Calculated properties

Task: estimate the r2SCAN+rVV10 with HSE06 band edges result for P-3m1 CaMg2As2(0001) on Cc Cu2SiS3(010).
Answer: Ev(CaMg2As2) - Ev(Cu2SiS3) 0.47 eV and Ec(CaMg2As2) - Ec(Cu2SiS3) -0.19 eV

Q: What does r2SCAN+rVV10 with HSE06 band edges give for the Sc2S3(001)/CuBSe2(101) interface?
A: The Ev(Sc2S3) - Ev(CuBSe2) is -0.98 eV and the Ec(Sc2S3) - Ec(CuBSe2) is -1.39 eV.